A neutral vacant Ti site (Va<sub>Ti</sub>) (site 1 of 5) in Ti<sub>5</sub>CrC<sub>2</sub>N<sub>4</sub> (space group P1) (cell size N<sub>atoms</sub> = 24) was studied in PBEsol+DMFT, where its largest lasting moment of a d shell in the paramagnet equals 2.330 μB and its largest instantaneous moment of a d shell equals 2.759 μB.
Manganese on the molybdenum site in MoPO4 (space group #63) (substituted fraction x = 1/8) was studied in r2SCAN (remark: not the ground state), where its lattice constant a equals 5.263 Å, its lattice constant b equals 8.044 Å, its lattice constant c equals 6.649 Å, its mean distance from the doped site to its 6 nearest neighbours equals 2.176 Å and its change in volume per atom equals -0.336 %.